## zinc-blende CdSe in F-43m, No. 216, Cd-site Zn (ZnCd), 1 in 16
DFT-PBEsol results
lattice constant a: 6.045 Å
mean distance from the doped site to its 4 nearest neighbours: 2.462 Å
change in volume per atom: -1.382 %